{"formula": "Pd3 Si1 Y4", "sg": "#25", "xc": "r2SCAN", "reflectance (450 nm) [%]": 43, "reflectance (550 nm) [%]": 52, "reflectance (633 nm) [%]": 53, "reflectance (650 nm) [%]": 54}
{"formula": "Ba2 Ga5 Ge1", "sg": "#63", "xc": "r2SCAN", "reflectance (450 nm) [%]": 55, "reflectance (550 nm) [%]": 52, "reflectance (633 nm) [%]": 53, "reflectance (650 nm) [%]": 53}
{"formula": "In3 Li1 Mg2", "sg": "#65", "xc": "r2SCAN", "reflectance (450 nm) [%]": 75, "reflectance (550 nm) [%]": 70, "reflectance (633 nm) [%]": 66, "reflectance (650 nm) [%]": 66}
{"formula": "Y3Au2Zn2Si4", "sg": "Immm", "xc": "r2SCAN", "reflectance (450 nm) [%]": 47, "reflectance (550 nm) [%]": 48, "reflectance (633 nm) [%]": 50, "reflectance (650 nm) [%]": 50}
{"formula": "Au1 Ba1 In6", "sg": "#123", "xc": "r2SCAN", "reflectance (450 nm) [%]": 65, "reflectance (550 nm) [%]": 63, "reflectance (633 nm) [%]": 60, "reflectance (650 nm) [%]": 59}
{"formula": "Ta5 W4 Zn1", "sg": "#123", "xc": "r2SCAN", "reflectance (450 nm) [%]": 50, "reflectance (550 nm) [%]": 55, "reflectance (633 nm) [%]": 56, "reflectance (650 nm) [%]": 57}
{"formula": "Ta3GeC2", "sg": "P63/mmc", "xc": "r2SCAN", "reflectance (450 nm) [%]": 59, "reflectance (550 nm) [%]": 60, "reflectance (633 nm) [%]": 61, "reflectance (650 nm) [%]": 62}
{"formula": "Sc2RuIn3", "sg": "P63/mmc", "xc": "r2SCAN", "reflectance (450 nm) [%]": 52, "reflectance (550 nm) [%]": 53, "reflectance (633 nm) [%]": 55, "reflectance (650 nm) [%]": 55}
{"formula": "In1 Mg3 Pt1", "sg": "#12", "xc": "r2SCAN", "reflectance (450 nm) [%]": 67, "reflectance (550 nm) [%]": 64, "reflectance (633 nm) [%]": 64, "reflectance (650 nm) [%]": 64}
{"formula": "La2LuSi2", "sg": "P4/mbm", "xc": "r2SCAN", "reflectance (450 nm) [%]": 44, "reflectance (550 nm) [%]": 51, "reflectance (633 nm) [%]": 47, "reflectance (650 nm) [%]": 47}
{"formula": "Ir1 Nb2 Ni2", "sg": "#127", "xc": "r2SCAN", "reflectance (450 nm) [%]": 58, "reflectance (550 nm) [%]": 54, "reflectance (633 nm) [%]": 54, "reflectance (650 nm) [%]": 54}
{"formula": "ordered SrIn0.25Ga0.75", "sg": "#25", "xc": "r2SCAN", "reflectance (450 nm) [%]": 44, "reflectance (550 nm) [%]": 44, "reflectance (633 nm) [%]": 44, "reflectance (650 nm) [%]": 45}
{"formula": "Ni3Ir2B2", "sg": "C2/m", "xc": "r2SCAN", "reflectance (450 nm) [%]": 47, "reflectance (550 nm) [%]": 54, "reflectance (633 nm) [%]": 59, "reflectance (650 nm) [%]": 60}
{"formula": "Cu4 Ga1 Zr1", "sg": "#216", "xc": "r2SCAN", "reflectance (450 nm) [%]": 62, "reflectance (550 nm) [%]": 71, "reflectance (633 nm) [%]": 72, "reflectance (650 nm) [%]": 72}
{"formula": "Sr3PdPt6B2", "sg": "R-3m", "xc": "r2SCAN", "reflectance (450 nm) [%]": 47, "reflectance (550 nm) [%]": 53, "reflectance (633 nm) [%]": 60, "reflectance (650 nm) [%]": 61}
{"formula": "Al1 Mg1 Pd6", "sg": "#123", "xc": "r2SCAN", "reflectance (450 nm) [%]": 62, "reflectance (550 nm) [%]": 63, "reflectance (633 nm) [%]": 61, "reflectance (650 nm) [%]": 61}
{"formula": "Ag5 Ga4", "sg": "#139", "xc": "r2SCAN", "reflectance (450 nm) [%]": 83, "reflectance (550 nm) [%]": 83, "reflectance (633 nm) [%]": 83, "reflectance (650 nm) [%]": 84}
{"formula": "Ca1 Cu1 Sn4", "sg": "#63", "xc": "r2SCAN", "reflectance (450 nm) [%]": 67, "reflectance (550 nm) [%]": 72, "reflectance (633 nm) [%]": 72, "reflectance (650 nm) [%]": 72}
{"formula": "Ga1 Hf2 Ti1", "sg": "#123", "xc": "r2SCAN", "reflectance (450 nm) [%]": 52, "reflectance (550 nm) [%]": 60, "reflectance (633 nm) [%]": 63, "reflectance (650 nm) [%]": 63}
{"formula": "Sc1 Ti1 Zr1", "sg": "#164", "xc": "r2SCAN", "reflectance (450 nm) [%]": 57, "reflectance (550 nm) [%]": 59, "reflectance (633 nm) [%]": 60, "reflectance (650 nm) [%]": 60}
{"formula": "Ir1 Mg1 Y4", "sg": "#216", "xc": "r2SCAN", "reflectance (450 nm) [%]": 57, "reflectance (550 nm) [%]": 57, "reflectance (633 nm) [%]": 53, "reflectance (650 nm) [%]": 53}
{"formula": "Co3Ir", "sg": "Cmmm", "xc": "r2SCAN", "reflectance (450 nm) [%]": 58, "reflectance (550 nm) [%]": 63, "reflectance (633 nm) [%]": 64, "reflectance (650 nm) [%]": 64}
{"formula": "Cu4Sb", "sg": "I4/m", "xc": "r2SCAN", "reflectance (450 nm) [%]": 59, "reflectance (550 nm) [%]": 66, "reflectance (633 nm) [%]": 66, "reflectance (650 nm) [%]": 66}
{"formula": "CoPd", "sg": "R-3m", "xc": "r2SCAN", "reflectance (450 nm) [%]": 67, "reflectance (550 nm) [%]": 67, "reflectance (633 nm) [%]": 68, "reflectance (650 nm) [%]": 69}
{"formula": "S5 Ta1", "sg": "#11", "xc": "r2SCAN+rVV10", "reflectance (450 nm) [%]": 27, "reflectance (550 nm) [%]": 33, "reflectance (633 nm) [%]": 32, "reflectance (650 nm) [%]": 31}
{"formula": "Pd1 Si1 Te4", "sg": "#36", "xc": "r2SCAN+rVV10", "reflectance (450 nm) [%]": 55, "reflectance (550 nm) [%]": 58, "reflectance (633 nm) [%]": 56, "reflectance (650 nm) [%]": 55}
{"formula": "CaFe2Ga2C", "sg": "P4/mmm", "xc": "r2SCAN", "reflectance (450 nm) [%]": 49, "reflectance (550 nm) [%]": 44, "reflectance (633 nm) [%]": 44, "reflectance (650 nm) [%]": 44}
{"formula": "Hf5 Sc1 Zn6", "sg": "#71", "xc": "r2SCAN", "reflectance (450 nm) [%]": 54, "reflectance (550 nm) [%]": 56, "reflectance (633 nm) [%]": 55, "reflectance (650 nm) [%]": 55}
{"formula": "Bi2 Pt1 Te1", "sg": "#166", "xc": "r2SCAN+rVV10", "reflectance (450 nm) [%]": 75, "reflectance (550 nm) [%]": 81, "reflectance (633 nm) [%]": 81, "reflectance (650 nm) [%]": 81}
{"formula": "B2 Hf1 Ni2", "sg": "#139", "xc": "r2SCAN", "reflectance (450 nm) [%]": 46, "reflectance (550 nm) [%]": 56, "reflectance (633 nm) [%]": 62, "reflectance (650 nm) [%]": 63}
{"formula": "Bi2 F11 Zn1", "sg": "#72", "xc": "r2SCAN", "reflectance (450 nm) [%]": 9, "reflectance (550 nm) [%]": 7, "reflectance (633 nm) [%]": 4, "reflectance (650 nm) [%]": 4}
{"formula": "Al2 Ba3 Sn3", "sg": "#63", "xc": "r2SCAN", "reflectance (450 nm) [%]": 53, "reflectance (550 nm) [%]": 48, "reflectance (633 nm) [%]": 48, "reflectance (650 nm) [%]": 47}